Calculated properties

Task: estimate the optB88-vdW//r2SCAN+rVV10 result for the reaction [C3H7O]* + MoO2Cl2 → Cl* + [C3H7O]MoO2Cl at a full inhibitor layer of isopropanol (bound by iPrOH + OH* → C3H7O* + H2O; 3.6 per nm²) on amorphous Al2O3 with 7.2 OH/nm² (1.11 nm² cell) (remark: not checked against measurements; from a constrained structure, not a true saddle; one patch of a glass that a learned potential made; the constraint may raise the top; the slab has a lower form; the true top may be higher).
Answer: transition-state energy referenced to the reactants at infinite separation 0.08 eV and E_TS − E_IS, with the adsorbed state as initial state (IS) 0.66 eV

Q: What does rev-vdW-DF2//r2SCAN+rVV10 give for the reaction [C11H19O2]* + Ru(tmm)(CO)3 → [C11H19O2]Ru(tmm)(CO)2* + CO (Ru(tmm)(CO)3 = tricarbonyl(trimethylenemethane)ruthenium) at a full inhibitor layer of 2,2,6,6-tetramethyl-3,5-heptanedione (enol) (bound by Hthd → C11H19O2* + ½ H2; 1.9 per nm²) on Ru (0001), bare (1.57 nm² cell) (remark: not checked against measurements; an unconfirmed saddle)?
A: The transition-state energy referenced to the reactants at infinite separation is 1.58 eV and the E_TS − E_IS, with the adsorbed state as initial state (IS) is 2.04 eV.

Task: estimate the rev-vdW-DF2//r2SCAN+rVV10 result for the reaction Ta(NtBu)(NMe2)3 → Ta(NtBu)(NMe2)2* + NMe2* (Ta(NtBu)(NMe2)3 = (tert-butylimido)tris(dimethylamido)tantalum) at a full inhibitor layer of (dimethylamino)trimethylsilane (bound by SiMe3(NMe2) → SiC5H14N* + ½ H2; 2.0 per nm²) on W (110), bare (1.48 nm² cell) (remark: not checked against measurements; the inhibitors move aside, over an unknown barrier).
Answer: transition-state energy referenced to the reactants at infinite separation 2.12 eV, E_TS − E_IS, with the adsorbed state as initial state (IS) 2.75 eV, TS energy on the inhibited surface relative to that on the uninhibited surface, each at its best site 5.83 eV and E(adsorbed products) − E(separated reactants) 1.68 eV

Task: estimate the r2SCAN+rVV10 result for the reaction O-H* + Ru(tmm)(CO)3 → O-Ru(CO)3(tmm·H)* (Ru(tmm)(CO)3 = tricarbonyl(trimethylenemethane)ruthenium) at a full inhibitor layer of bis(dimethylamino)dimethylsilane (bound by SiMe2(NMe2)2 + H* → SiC4H12N* + C2H7N; 2.0 per nm²), less one molecule per cell, on β-Si3N4(0001) with 6.0 OH and 6.0 NH per nm² (1.50 nm² cell) (remark: not checked against measurements; the slab has a lower form).
Answer: transition-state energy referenced to the reactants at infinite separation 0.74 eV, E_TS − E_IS, with the adsorbed state as initial state (IS) 1.43 eV, TS energy on the inhibited surface relative to that on the uninhibited surface, each at its best site -0.10 eV and E(adsorbed products) − E(separated reactants) -0.51 eV

Q: What does optB88-vdW//r2SCAN+rVV10 give for the reaction O-H* + Ru(EtCp)2 → O-Ru(EtCp)* + EtCpH (Ru(EtCp)2 = bis(ethylcyclopentadienyl)ruthenium) at a full inhibitor layer of trimethoxy(propyl)silane (bound by Si(nPr)(OMe)3 + H* → SiC5H13O2* + CH4O; 2.8 per nm²), less one molecule per cell, on amorphous SiO2 with 4.1 OH/nm² (1.45 nm² cell) (remark: not checked against measurements; one patch of a glass that a learned potential made; the slab has a lower form)?
A: The transition-state energy referenced to the reactants at infinite separation is 1.09 eV, the E_TS − E_IS, with the adsorbed state as initial state (IS) is 2.19 eV, the E(adsorbed products) − E(separated reactants) is 0.26 eV and the ΔE_r for non-interacting reactants going to non-interacting products is 1.78 eV.